DFT results

crystal  space group  case  theory  D(E) averaged from about 0.2 eV below to about 0.2 eV above EF [states/eV per atom]  max. atomic spin moment ms [μ_B]  total energy per atom referenced to zero strain [meV per atom]  direction-averaged in-plane stress σip (positive for tension) [GPa]
ScMn2Sb2  P-3m1  -2.4% biaxial strain in the (0001) plane  PBEsol  0.884  3.227  7.348  -1.633